Relaxed structures from a DFT study of SiH2I adsorbed on Si-terminated tetragonal WSi2(112) precovered with 12.9 O per nm²

They can include metastable forms and reference structures, such as a clean host or a free molecule. Learned potentials proposed many of the starting structures, and made any amorphous part.

A slab (H2IO16Si61W24), relaxed in rev-vdW-DF2 with the first 48 atoms held:
104
Lattice="12.8777 0 0 -3.2607 9.6582 0 0 0 25" pbc="T T F"
Si 3.079 3.092 6
Si 9.518 3.092 6
Si -0.154 6.311 6
Si 6.285 6.311 6
Si 3.051 9.531 6
Si 9.49 9.531 6
Si 5.51 2.3 6.67
Si 11.949 2.3 6.67
Si 2.276 5.519 6.67
Si 8.715 5.519 6.67
Si -0.957 8.739 6.67
Si 5.482 8.739 6.67
W 1.479 1.485 7.322
W 7.918 1.485 7.322
W 4.685 4.705 7.322
W 11.124 4.705 7.322
W 1.451 7.924 7.322
W 7.89 7.924 7.322
Si 3.887 0.671 7.973
Si 10.326 0.671 7.973
Si 0.654 3.89 7.973
Si 7.093 3.89 7.973
Si 3.86 7.109 7.973
Si 10.299 7.109 7.973
Si 3.085 3.098 8.643
Si 9.524 3.098 8.643
Si -0.148 6.317 8.643
Si 6.29 6.317 8.643
Si 3.057 9.537 8.643
Si 9.496 9.537 8.643
W 5.493 2.283 9.294
W 11.932 2.283 9.294
W 2.26 5.503 9.294
W 8.699 5.503 9.294
W -0.973 8.722 9.294
W 5.465 8.722 9.294
Si 1.462 1.468 9.946
Si 7.901 1.468 9.946
Si 4.668 4.688 9.946
Si 11.107 4.688 9.946
Si 1.435 7.907 9.946
Si 7.874 7.907 9.946
Si 3.893 0.676 10.616
Si 10.332 0.676 10.616
Si 0.66 3.896 10.616
Si 7.099 3.896 10.616
Si 3.866 7.115 10.616
Si 10.304 7.115 10.616
W 9.524 3.083 11.183
W -0.161 6.328 11.188
W 6.278 6.326 11.224
W 3.066 9.529 11.18
W 9.498 9.536 11.211
W 3.107 3.123 11.251
Si 5.539 2.302 12.005
Si 8.707 5.569 12.028
Si 11.847 2.214 12.071
Si 2.146 5.479 12.054
Si -0.981 8.831 12.069
Si 5.375 8.662 12.151
Si 8.071 1.477 12.547
Si 4.91 4.632 12.496
Si 11.177 4.76 12.538
Si 1.578 7.949 12.534
Si 8.037 7.956 12.608
Si 1.656 1.595 12.67
W 7.249 3.843 13.133
W 10.409 7.124 13.15
W 10.317 0.543 13.242
W 4.058 0.679 13.165
W 0.517 3.868 13.182
W 3.785 6.934 13.251
O 6.041 0.63 14.43
O 9.157 3.859 14.474
O -0.515 7.078 14.554
Si -0.7 2.246 14.694
Si 6.903 5.657 14.726
O 12.38 0.551 14.794
O 3.197 5.845 14.757
O 5.879 6.945 14.833
Si 9.668 5.461 14.928
Si 0.113 8.652 14.93
Si 2.971 8.687 14.948
Si 6.675 2.174 14.976
Si 9.502 2.241 14.97
Si -2.747 8.857 14.983
Si 3.908 2.311 15.095
Si 2.031 4.653 15.052
Si -0.378 5.439 15.07
Si 5.944 8.665 15.184
O 8.22 5.924 15.697
O -1.28 9.236 15.706
O 10.939 2.465 15.822
O 2.927 3.427 15.76
O 1.537 8.415 15.804
O 4.37 8.784 15.834
O 8.084 1.967 15.857
O 5.333 2.533 15.917
O 11.022 5.283 15.881
O 0.92 5.334 16.123
Si 6.775 8.747 17.409
I 9.28 8.46 17.646
H 9.784 0.395 18.079
H 6.23 7.63 18.235

A slab (H2IO16Si61W24), relaxed in rev-vdW-DF2 with the first 48 atoms held:
104
Lattice="12.8777 0 0 -3.2607 9.6582 0 0 0 25" pbc="T T F"
Si 3.079 3.092 6
Si 9.518 3.092 6
Si -0.154 6.311 6
Si 6.285 6.311 6
Si 3.051 9.531 6
Si 9.49 9.531 6
Si 5.51 2.3 6.67
Si 11.949 2.3 6.67
Si 2.276 5.519 6.67
Si 8.715 5.519 6.67
Si -0.957 8.739 6.67
Si 5.482 8.739 6.67
W 1.479 1.485 7.322
W 7.918 1.485 7.322
W 4.685 4.705 7.322
W 11.124 4.705 7.322
W 1.451 7.924 7.322
W 7.89 7.924 7.322
Si 3.887 0.671 7.973
Si 10.326 0.671 7.973
Si 0.654 3.89 7.973
Si 7.093 3.89 7.973
Si 3.86 7.109 7.973
Si 10.299 7.109 7.973
Si 3.085 3.098 8.643
Si 9.524 3.098 8.643
Si -0.148 6.317 8.643
Si 6.29 6.317 8.643
Si 3.057 9.537 8.643
Si 9.496 9.537 8.643
W 5.493 2.283 9.294
W 11.932 2.283 9.294
W 2.26 5.503 9.294
W 8.699 5.503 9.294
W -0.973 8.722 9.294
W 5.465 8.722 9.294
Si 1.462 1.468 9.946
Si 7.901 1.468 9.946
Si 4.668 4.688 9.946
Si 11.107 4.688 9.946
Si 1.435 7.907 9.946
Si 7.874 7.907 9.946
Si 3.893 0.676 10.616
Si 10.332 0.676 10.616
Si 0.66 3.896 10.616
Si 7.099 3.896 10.616
Si 3.866 7.115 10.616
Si 10.304 7.115 10.616
W 9.525 3.084 11.183
W -0.16 6.328 11.187
W 6.275 6.326 11.224
W 3.064 9.53 11.183
W 9.499 9.536 11.213
W 3.107 3.123 11.252
Si 5.534 2.293 12.015
Si 8.705 5.568 12.02
Si 11.849 2.215 12.069
Si 2.15 5.487 12.055
Si -0.973 8.828 12.066
Si 5.375 8.664 12.155
Si 8.07 1.474 12.549
Si 4.906 4.629 12.493
Si 11.179 4.758 12.534
Si 1.578 7.952 12.545
Si 8.033 7.958 12.603
Si 1.655 1.595 12.669
W 7.245 3.839 13.127
W 10.411 7.125 13.135
W 10.313 0.547 13.241
W 4.047 0.674 13.185
W 0.522 3.875 13.175
W 3.791 6.937 13.262
O 6.053 0.625 14.458
O 9.14 3.873 14.466
O -0.509 7.083 14.553
Si -0.684 2.27 14.677
Si 6.879 5.652 14.697
O 12.385 0.577 14.803
O 3.193 5.843 14.762
O 5.839 6.931 14.794
Si 9.661 5.471 14.909
Si -2.761 8.869 14.905
Si 6.677 2.176 14.981
Si 9.499 2.253 14.962
Si 0.095 8.655 14.972
Si 3.009 8.689 14.992
Si 3.907 2.315 15.105
Si 2.025 4.655 15.056
Si -0.387 5.445 15.069
Si 5.982 8.647 15.197
O 8.203 5.958 15.655
O -1.354 9.185 15.745
O 10.949 2.518 15.774
O 2.919 3.427 15.764
O 1.546 8.416 15.817
O 8.087 1.988 15.858
O 5.333 2.548 15.916
O 11.006 5.299 15.87
O 4.426 8.797 15.866
O 0.908 5.33 16.123
H 8.953 8.396 16.437
Si 7.514 8.448 17.06
H 7.407 7.194 17.859
I 10.807 0.641 18.659

A slab (H2IO16Si61W24), relaxed in rev-vdW-DF2 with the first 48 atoms held:
104
Lattice="12.8777 0 0 -3.2607 9.6582 0 0 0 25" pbc="T T F"
Si 3.079 3.092 6
Si 9.518 3.092 6
Si -0.154 6.311 6
Si 6.285 6.311 6
Si 3.051 9.531 6
Si 9.49 9.531 6
Si 5.51 2.3 6.67
Si 11.949 2.3 6.67
Si 2.276 5.519 6.67
Si 8.715 5.519 6.67
Si -0.957 8.739 6.67
Si 5.482 8.739 6.67
W 1.479 1.485 7.322
W 7.918 1.485 7.322
W 4.685 4.705 7.322
W 11.124 4.705 7.322
W 1.451 7.924 7.322
W 7.89 7.924 7.322
Si 3.887 0.671 7.973
Si 10.326 0.671 7.973
Si 0.654 3.89 7.973
Si 7.093 3.89 7.973
Si 3.86 7.109 7.973
Si 10.299 7.109 7.973
Si 3.085 3.098 8.643
Si 9.524 3.098 8.643
Si -0.148 6.317 8.643
Si 6.29 6.317 8.643
Si 3.057 9.537 8.643
Si 9.496 9.537 8.643
W 5.493 2.283 9.294
W 11.932 2.283 9.294
W 2.26 5.503 9.294
W 8.699 5.503 9.294
W -0.973 8.722 9.294
W 5.465 8.722 9.294
Si 1.462 1.468 9.946
Si 7.901 1.468 9.946
Si 4.668 4.688 9.946
Si 11.107 4.688 9.946
Si 1.435 7.907 9.946
Si 7.874 7.907 9.946
Si 3.893 0.676 10.616
Si 10.332 0.676 10.616
Si 0.66 3.896 10.616
Si 7.099 3.896 10.616
Si 3.866 7.115 10.616
Si 10.304 7.115 10.616
W 3.083 3.093 11.222
W 9.513 3.084 11.186
W -0.145 6.323 11.218
W 6.28 6.314 11.195
W 3.06 9.525 11.2
W 9.489 9.538 11.212
Si 11.851 2.241 12.045
Si 5.491 2.326 11.991
Si 8.684 5.558 12.021
Si 2.227 5.437 12.119
Si 5.425 8.666 12.059
Si -1.003 8.816 12.071
Si 8.037 1.477 12.53
Si 4.804 4.697 12.516
Si 11.16 4.771 12.54
Si 1.586 1.604 12.636
Si 1.609 7.953 12.558
Si 8.003 7.96 12.574
W 7.202 3.843 13.123
W 10.303 0.572 13.213
W 3.982 0.705 13.181
W 0.497 3.908 13.209
W 10.354 7.127 13.152
W 3.939 6.964 13.278
O 5.863 0.725 14.484
O 9.087 3.843 14.48
O -0.655 7.115 14.569
O 12.206 0.567 14.716
Si 12.09 2.286 14.687
Si 6.899 5.627 14.695
O 5.878 6.914 14.72
Si 2.477 8.761 14.754
Si 9.62 5.446 14.925
O 3.174 5.976 14.879
Si -0.145 8.721 14.941
Si 5.815 8.664 14.943
Si -2.95 8.864 14.919
Si 6.585 2.244 14.975
Si 9.43 2.226 14.956
Si 3.812 2.397 15.086
Si 2.014 4.808 15.078
Si -0.441 5.469 15.084
O 4.071 8.444 15.068
O 8.175 5.901 15.708
O -1.533 9.268 15.724
O 7.993 1.906 15.829
O 10.85 2.469 15.829
O 2.823 3.499 15.753
O 5.242 2.639 15.906
O 10.962 5.275 15.89
O 1.281 8.461 15.859
O 0.849 5.42 16.139
Si 6.327 8.751 17.279
I 8.834 8.574 17.591
H 9.243 0.359 17.98
H 5.797 7.576 18.037
